Calculated properties

With r²SCAN+rVV10, we obtain for WTaO2Cl5 (Immm) a density of 4.90 g/cm³, an energy above competing phases of 4 meV/atom, a cohesive energy of 5.05 eV/atom and a states at Fermi level of 0.13 per eV per atom.